First-principles data

compound & space group & system & method & remark & result \\
\hline
InSiTe$_3$ & - & neutral missing In atom (V$_{\mathrm{In}}$) in a sheet, 30-atom supercell & r2SCAN+D3(BJ) & doubtful: the moment doesn't fit the electron count, so bands are partly filled on this k-mesh & net spin moment of the cell 2.06 μB; largest spin moment on one atom 0.152 μB \\
AgSeO₃ & P1̄ & two-dimensional structure, 1-layer & HSE12s & - & calculated band gap 1.03 eV \\
CdHg$_3$STe$_3$ & Amm2 & Cd-site Zn (Zn$_{\mathrm{Cd}}$), substituted fraction x = 1/4 & HSE06 & - & substitution energy 0.17 eV \\
Cu2GeS2Te & Imm2 & - & r2SCAN & - & hole mass (harmonic mean over directions) 0.240 m_e \\
theta-CuGa$_2$ & P4/mmm & (001) facet, film 5.8 angstroms in thickness & PBEsol & - & density of states within about 0.2 eV of the Fermi level 0.490 states/eV per atom \\
MnAu$_2$Ga & Fm$\bar{3}$m & - & r2SCAN+rVV10 & - & density of states within about 0.4 eV of the Fermi level 0.344 states/eV per atom; spin polarisation near the Fermi level -21.37 %; largest spin moment on one atom 4.227 μB \\
SrAu$_2$ZnGa & I$\bar{4}$m2 & (100) facet, film 12.9 angstroms in thickness & HSE06 & - & calculated band gap 0.00 eV \\
TiPd4 & I4/m & - & PET-MAD-S 1.6 (machine-learned potential) & - & volume 15.0 Å³ per atom \\
Y$_2$SnC & R$\bar{3}$m & - & PBEsol & - & density of states within about 0.2 eV of the Fermi level 0.361 states/eV per atom; mean Fermi velocity 5.405 10⁵ m/s; shear modulus (Hill average) 51.04 GPa; Young's modulus (Hill average) 127.1 GPa; elastic constant C11 159.4 GPa; elastic constant C12 47.08 GPa \\
NbRh & P2$_1$/m & (010) facet, film 9.1 angstroms in thickness & PBEsol & - & surface energy 2.54 J/m² \\
orthorhombic AgInSe$_2$ & - & (010) facet, film 17.1 angstroms in thickness & PBEsol+D3 & - & electron affinity 4.85 eV \\
Ga$_3$AlN$_4$ & R3m & N-site C (C$_{\mathrm{N}}$) (site 4 of 4), substituted fraction x = 1/16 & PBEsol & doubtful & net spin moment of the cell 0.465 μB; largest spin moment on one atom 0.189 μB \\